First-principles data

gaseous ZrCl3(hfac)⁺ (doublet, cation of: trichloro(hexafluoroacetylacetonato)zirconium) was studied in ωB97X-D3(BJ), where its highest Hirshfeld-partitioned spin population at a single Cl center equals 0.50 and its Hirshfeld spin population on the CF3C(O)CHC(O)CF3 ligand equals 0.00.